Task: estimate the MACE-MPA-0 (machine-learned potential) result for GeSi5 (C222) (-1.5% biaxial strain in the (001) plane).
Answer: elastic strain energy 3.622 meV per atom and mean in-plane stress σ∥ (positive = tensile) -1.872 GPa

Task: estimate the PBEsol result for CrCuPd6 (P4/mmm) (remark: not the ground state).
Answer: average volume per atom 14.0 Å3/atom

Task: estimate the PBEsol result for K2O4PTl (Imm2) (-0.75% equibiaxial strain in (001)).
Answer: average volume per atom 16.9 Å3/atom

Task: estimate the SevenNet-0 (machine-learned potential) result for As4Cd5P2Rb2Zn3 (Fmm2).
Answer: lowest zone-centre optic mode frequency (negative when imaginary) -73.45 1/cm

Task: estimate the PBEsol result for CoPd3Ti8 (P4/mmm).
Answer: ΔEf -0.42 eV atom⁻¹

Q: What does LDA give for Al2InMg2 (P2/m) (remark: doubtful)?
A: The electronic DOS in a window of about ±0.2 eV centered on the Fermi energy is 0.374 states/eV per atom.

Q: What does PET-OMat-S (machine-learned potential) give for Zr8Fe2InGa5 (I4/mmm) (remark: doubtful: it relaxed to a cell whose proportions differ from the given one's by over 8%)?
A: The average volume per atom is 18.8 Å3/atom.

Task: estimate the PBEsol result for SrYAuS3 (P21/m).
Answer: min. NN distance for Au 2.496 Å

Task: estimate the r2SCAN result for Ca4Zn2N2BiSb (P4/mmm) (+1.5% shear strain between [001] and [110]).
Answer: electronic DOS in a window of about ±0.2 eV centered on the Fermi energy 0.093 states/eV per atom, elastic strain energy 0.868 meV per atom and τ 0.900 GPa

Q: What does HSE06 give for cubic perovskite NbO3Sr (Pm-3m)?
A: The electronic DOS in a window of about ±0.2 eV centered on the Fermi energy is 0.170 states/eV per atom.

Task: estimate the PBEsol result for La3Ru2Sn3 (C2/m).
Answer: electronic DOS in a window of about ±0.2 eV centered on the Fermi energy 0.588 states/eV per atom, Hill shear modulus 36.15 GPa, Hill Young's modulus EH 93.30 GPa, Voigt-Reuss-Hill Poisson ratio ν_VRH 0.290, isotropic aggregate VP 3.890 km s⁻¹ and transverse elastic wave velocity in the polycrystal 2.114 km s⁻¹

Q: What does PET-OMat-S (machine-learned potential) give for Ba2InLi6 (P-3m1) (+1.5% strain applied along the [0001] axis)?
A: The elastic strain energy is 0.421 meV per atom and the σ (uniaxial, tension positive) is 0.301 GPa.